- a single Sn adatom on θ-TaN(0001), with a full layer of NH in the places of the next N: rev-vdW-DF2 (remark: an idealized termination) adatom–N bond length (shortest) at the lowest-barrier diffusion transition state 2.14 angstrom, height above the topmost atom of the clean surface at the saddle point of the lowest-barrier hop 0.69 angstrom, Bader charge at the saddle point of the lowest-barrier hop 0.97 e, unsigned Hirshfeld spin moment of the adatom in the transition state for the easiest hop 0.00 μB